Calculated properties

According to DFT (PBE), ScMnCo [Amm2] (remark: doubtful) has a lattice constant a of 8.253 Å, a lattice constant b of 4.876 Å, a lattice constant c of 8.258 Å, a density of 6.349 g/cm³, a mean distance to the nearest neighbour of 2.522 Å and a shortest distance from Mn to its first shell of neighbours of 2.358 Å.

At the DFT (PBE) level, trigonal Te2MoO9 [P-3m1] (remark: doubtful) shows a lattice constant a of 5.391 Å, a lattice constant c of 6.598 Å and a mean distance from the Te site to its 6 nearest neighbours of 1.909 Å.